Calculated properties

We ran DEVSIM on In2GaP3 (Imm2) (thickness: 1500, lifetime: 10) and found that its efficiency of the tandem cell is 30.7 %, its short-circuit current of the top cell is 24.2 mA/cm², its short-circuit current of the silicon cell is 18.4 mA/cm² and its open-circuit voltage of the top cell is 1.11 V.